1. MnNi3Al2 [P-3m1], (0001) surface, ending in Al over Ni and, on the other side, ending in Ni over Al: r2SCAN meta-GGA mean surface energy γ 2.18 J/m2, average of the principal surface stresses (mean of both faces, tension positive) 1.1 N/m